DFT results

MnNiS2 (Pnnm) by r2SCAN+rVV10 => magnetic moment 0.00 μ_B/atom
GaBa2O3 (P1) by r2SCAN (remark: the magnetic order is undecided) => magnetic moment 0.08 μ_B/atom
Fe2Sr3O5 (Cmmm) by r2SCAN+U => magnetic moment 0.00 μ_B/atom
VTi2SiP5 (P3m1) by r2SCAN+rVV10 => magnetic moment 0.00 μ_B/atom
FeMnBiSrO6 (R3) by r2SCAN+U => magnetic moment 0.80 μ_B/atom
Ca4Mg3FeSi8O24 (P1) by r2SCAN+U (remark: the magnetic order is undecided) => magnetic moment 0.10 μ_B/atom
FeP3N6 (P1) by r2SCAN+rVV10 => magnetic moment 0.00 μ_B/atom
PdNi3Co4 (Amm2) by r2SCAN => magnetic moment 1.30 μ_B/atom
Ge5Te3 (P21/m) by r2SCAN+rVV10 => magnetic moment 0.00 μ_B/atom
Y2Sc3Ni3 (Cmcm) by r2SCAN (remark: the magnetic order is undecided) => magnetic moment 0.02 μ_B/atom
VTiSi4 (P4/mmm) by r2SCAN => magnetic moment 0.00 μ_B/atom
Fe3Sb (P63/mmc) by r2SCAN => magnetic moment 2.04 μ_B/atom
TeSO (P-1) by r2SCAN => magnetic moment 0.00 μ_B/atom
RuFeMg2O6 (R3) by r2SCAN => magnetic moment 0.20 μ_B/atom
MgLiCsH4 (I4/mmm) by r2SCAN => magnetic moment 0.00 μ_B/atom
Zr2AlNi2N5 (R3m) by r2SCAN (remark: the magnetic order is undecided) => magnetic moment 0.40 μ_B/atom